Ga3NiY3Ge2 (P-62m) by DFT (r2SCAN) → L* 76, CIELAB a* (+ red, − green) 0.00, b* (CIELAB color) -2, chroma in the CIE L*a*b* colour space 2
In3AuPd2Sc3 (P-62m) by DFT (r2SCAN) → minimum Pd–In interatomic distance 2.78 Å, minimum Au–In interatomic distance 2.79 Å, minimum Sc–Pd interatomic distance 2.93 Å